[DFT-PBEsol] ordered Cs0.8K0.2Cl0.2I0.8 in Immm, no. 71: Voigt–Reuss–Hill shear modulus = 4.98 GPa, Young's modulus (Voigt–Reuss–Hill average) = 12.98 GPa, Γ-point frequency of the computational cell's topmost phonon branch = 127.6 1/cm, VRH Poisson's ratio = 0.303, longitudinal acoustic velocity (polycrystalline average) = 2.196 km/s, aggregate shear-wave velocity V_S = 1.168 km/s
[PET-OMat-S (machine-learned potential)] SrCdAg5 in I-4m2: Voigt–Reuss–Hill shear modulus = 17.86 GPa, Young's modulus (Voigt–Reuss–Hill average) = 48.68 GPa, elastic modulus C11 = 81.72 GPa, elastic modulus C12 = 54.82 GPa, elastic modulus C13 = 37.60 GPa, elastic modulus C33 = 109.5 GPa
[PET-OMAD-S (machine-learned potential)] Hf2GaC in P63/mmc: Voigt–Reuss–Hill shear modulus = 90.09 GPa, Young's modulus (Voigt–Reuss–Hill average) = 220.3 GPa, elastic modulus C11 = 261.3 GPa, elastic modulus C12 = 74.81 GPa, elastic modulus C13 = 76.88 GPa, elastic modulus C33 = 216.1 GPa
[PET-MAD-S 1.6 (machine-learned potential)] KIrS2 in P-3m1, no. 164: Voigt–Reuss–Hill shear modulus = 34.44 GPa, Young's modulus (Voigt–Reuss–Hill average) = 88.56 GPa, elastic modulus C11 = 135.1 GPa, elastic modulus C12 = 48.30 GPa, elastic modulus C13 = 39.96 GPa, elastic modulus C33 = 101.0 GPa
[PET-OMAD-S (machine-learned potential)] BaMgAgGe2 in I-4m2, no. 119: Voigt–Reuss–Hill shear modulus = 35.83 GPa, Young's modulus (Voigt–Reuss–Hill average) = 88.04 GPa, elastic modulus C11 = 99.45 GPa, elastic modulus C12 = 23.67 GPa, elastic modulus C13 = 37.32 GPa, elastic modulus C33 = 91.09 GPa
[SevenNet-0 (machine-learned potential)] Na2Li2PtO4 in C2/m, no. 12: Voigt–Reuss–Hill shear modulus = 34.41 GPa, Young's modulus (Voigt–Reuss–Hill average) = 87.34 GPa, VRH Poisson's ratio = 0.269, longitudinal acoustic velocity (polycrystalline average) = 4.661 km/s, aggregate shear-wave velocity V_S = 2.620 km/s, Debye temperature (elastic) = 381.9 K
[DFT-PBEsol] InGa5AlAs7 in R3m: Voigt–Reuss–Hill shear modulus = 39.20 GPa, Young's modulus (Voigt–Reuss–Hill average) = 98.37 GPa, elastic modulus C11 = 125.1 GPa, elastic modulus C12 = 39.93 GPa, elastic modulus C13 = 33.56 GPa
[HSE12] Zn2In in Cmcm, no. 63 (remark: doubtful: the cell is unstable against strain in DFT): Voigt–Reuss–Hill shear modulus = 19.90 GPa, Young's modulus (Voigt–Reuss–Hill average) = 53.65 GPa, VRH Poisson's ratio = 0.348, longitudinal acoustic velocity (polycrystalline average) = 3.426 km/s, aggregate shear-wave velocity V_S = 1.655 km/s, Debye temperature (elastic) = 208.6 K
[DFT (LDA)] Rb2MgGeO4 in I-4, no. 82: Voigt–Reuss–Hill shear modulus = 27.07 GPa, Young's modulus (Voigt–Reuss–Hill average) = 71.66 GPa, elastic modulus C11 = 144.5 GPa, elastic modulus C12 = 38.75 GPa, elastic modulus C13 = 54.21 GPa, elastic modulus C33 = 65.80 GPa
[PET-MAD-S 1.6+D3(BJ) (machine-learned potential)] Ca3At4I2 in P-1, no. 2: Voigt–Reuss–Hill shear modulus = 7.34 GPa, Young's modulus (Voigt–Reuss–Hill average) = 18.50 GPa, Γ-point frequency of the computational cell's topmost phonon branch = 190.3 1/cm, E_mix (ref. CaAt2 and CaI2, both P-3m1) = 26.34 meV atom⁻¹, VRH Poisson's ratio = 0.261
[EAM (force field)] Co7Au in Fm-3m, no. 225: Voigt–Reuss–Hill shear modulus = 53.93 GPa, Young's modulus (Voigt–Reuss–Hill average) = 146.5 GPa, elastic modulus C11 = 208.0 GPa, elastic modulus C12 = 154.9 GPa, elastic modulus C44 = 86.37 GPa, VRH Poisson's ratio = 0.358
[MACE-MPA-0 (machine-learned potential)] SrH2SnO2BrCl in Cm, no. 8: Voigt–Reuss–Hill shear modulus = 9.09 GPa, Young's modulus (Voigt–Reuss–Hill average) = 24.30 GPa, VRH Poisson's ratio = 0.337, longitudinal acoustic velocity (polycrystalline average) = 3.084 km/s, aggregate shear-wave velocity V_S = 1.528 km/s, Debye temperature (elastic) = 191.5 K
[DFT-PBEsol] Ag2ZnGeS2Te2 in Fmm2, no. 42: Voigt–Reuss–Hill shear modulus = 12.47 GPa, Young's modulus (Voigt–Reuss–Hill average) = 34.86 GPa, VRH Poisson's ratio = 0.398, longitudinal acoustic velocity (polycrystalline average) = 3.628 km/s, aggregate shear-wave velocity V_S = 1.494 km/s, Debye temperature (elastic) = 172.2 K
[PET-OMat-S (machine-learned potential)] Al5NAs4 in Imm2, no. 44: Voigt–Reuss–Hill shear modulus = 42.18 GPa, Young's modulus (Voigt–Reuss–Hill average) = 106.8 GPa, VRH Poisson's ratio = 0.266, longitudinal acoustic velocity (polycrystalline average) = 5.992 km/s, aggregate shear-wave velocity V_S = 3.386 km/s, Debye temperature (elastic) = 411.4 K
[PET-MAD-S 1.6 (machine-learned potential)] CdPbN2 in I-42d, no. 122: Voigt–Reuss–Hill shear modulus = 36.77 GPa, Young's modulus (Voigt–Reuss–Hill average) = 98.61 GPa, elastic modulus C11 = 127.5 GPa, elastic modulus C12 = 90.83 GPa, elastic modulus C13 = 91.70 GPa, elastic modulus C33 = 126.9 GPa
[MACE-MPA-0 (machine-learned potential)] Au9CdIn2 in P-3m1, no. 164: Voigt–Reuss–Hill shear modulus = 13.05 GPa, Young's modulus (Voigt–Reuss–Hill average) = 37.65 GPa, elastic modulus C11 = 128.7 GPa, elastic modulus C12 = 101.7 GPa, elastic modulus C13 = 100.5 GPa, elastic modulus C33 = 127.5 GPa